Crystal & Space group & Theory & Remark & Heat of formation [eV/atom] \\
\hline
Fe$_2$Ni$_2$Tl & R$\bar{3}$m, no. 166 & r2SCAN & - & 0.23 \\
In$_4$Ga$_3$Sb$_2$As$_5$ & R3m, no. 160 & r2SCAN & - & -0.34 \\
Ga$_7$As$_5$Sb$_2$ & I$\bar{4}$m2, no. 119 & r2SCAN & - & -0.36 \\
FeCo & Amm2, no. 38 & r2SCAN & doubtful: it relaxed to a cell whose proportions differ from the given one's by over 8% & 0.04 \\
KLaIn$_2$I$_5$Cl & P1, no. 1 & LDA & doubtful: it includes the strain energy of another functional's geometry & -1.37 \\
MgMoAu$_2$ & P4/mmm, no. 123 & PET-OMat-S (machine-learned potential) & - & -0.09 \\
La$_6$Ge$_2$SeS$_3$ & C2, no. 5 & HSE06 & - & -1.94 \\
Ag$_2$CdSiTe$_4$ & I$\bar{4}$2m, no. 121 & TM & doubtful: it includes the strain energy of another functional's geometry & -0.05 \\
RhNiP & F$\bar{4}$3m, no. 216 & r2SCAN & - & -0.67 \\
Cs$_2$PbBr$_6$ & Fm$\bar{3}$m, no. 225 & PBEsol & - & -1.27 \\
CsKNaSb & P$\bar{3}$m1, no. 164 & MACE-MPA-0 (machine-learned potential) & - & -0.43 \\
Ta$_3$B$_2$ & P4/mbm, no. 127 & AM05 & - & -0.73 \\
RbPbIrH$_6$ & F$\bar{4}$3m, no. 216 & r2SCAN+rVV10 & - & -0.17 \\
ZrRh$_2$Cu & Fm$\bar{3}$m, no. 225 & optB86b-vdW & - & -0.54 \\
InGa6P7 & Imm2 & LDA & doubtful: it includes the strain energy of another functional's geometry & -0.39 \\
HgZn$_4$SeTe$_4$ & R3m, no. 160 & OFR2 & doubtful: it includes the strain energy of another functional's geometry & -0.44 \\